Calculated properties

We ran GGA-PBE on NbTa2O6 (P-3m1) (+2.4% biaxial strain parallel to (0001), zero out-of-plane strain) and found that its lowest optical phonon frequency at Γ (imaginary shown as negative) is -184.1 cm^-1.